First-principles data

crystal & space group & case & theory & remark & result \\
\hline
TiAl & P4/mmm & L10 structure, in biaxial tension in (110), equal strains in the plane, free along its normal & RPBE & - & mean in-plane true stress (at 0.8% biaxial strain) 1.61 GPa; mean in-plane true stress (at 2% biaxial strain) 3.94 GPa; mean in-plane true stress (at 4% biaxial strain) 7.49 GPa \\
silicon carbide (SiC) & F$\bar{4}$3m & stretched equally in all directions within (111), thickness unconstrained & r²SCAN & - & mean in-plane true stress (at 24% biaxial strain) 46.9 GPa; mean in-plane true stress (at 26% biaxial strain) 45.9 GPa \\
aluminum arsenide (AlAs) & F$\bar{4}$3m & stretched equally in all directions within (100), thickness unconstrained & GGA-PBEsol & - & mean in-plane true stress (at 0.8% biaxial strain) 0.85 GPa; mean in-plane true stress (at 2% biaxial strain) 2.03 GPa; mean in-plane true stress (at 4% biaxial strain) 3.78 GPa; mean in-plane true stress (at 6% biaxial strain) 5.29 GPa; mean in-plane true stress (at 8% biaxial strain) 6.64 GPa; mean in-plane true stress (at 10% biaxial strain) 7.85 GPa \\
LiTaO3 & R3c & LiNbO3-type structure, in biaxial tension in (0001), equal strains in the plane, free along its normal & r²SCAN & the structure may change to another form before the highest stress; past the first instability in r2SCAN & mean in-plane true stress (at 14.5% biaxial strain) 18.8 GPa; mean in-plane true stress (at 15% biaxial strain) 19.8 GPa; mean in-plane true stress (at 16% biaxial strain) 21.5 GPa; mean in-plane true stress (at 18% biaxial strain) 24.4 GPa; mean in-plane true stress (at 20% biaxial strain) 26.3 GPa; mean in-plane true stress (at 22% biaxial strain) 26.8 GPa \\
ZnO & P63mc & wurtzite structure, in biaxial tension in (11-20), equal strains in the plane, free along its normal & RPBE & - & mean in-plane true stress (at 11% biaxial strain) 17.1 GPa; mean in-plane true stress (at 11.4% biaxial strain) 17.3 GPa; mean in-plane true stress (at 12% biaxial strain) 17.0 GPa; mean in-plane true stress (at 14% biaxial strain) 13.1 GPa \\